Calculations on Ti on Al's site in RbAlSiO4 (Pna21) with HSE06 yield a (0/+) CTL above the VBM of 4.18 eV and a (0/+) CTL below the CBM of 2.07 eV.

Calculations on the vacancy-H pair (V<sub>F</sub>–H<sub>i</sub>) in cubic calcium fluoride with HSE06 (remark: the atom fills the vacancy) yield a (0/2+) CTL above the VBM of 4.77 eV and a (0/2+) CTL below the CBM of 4.68 eV.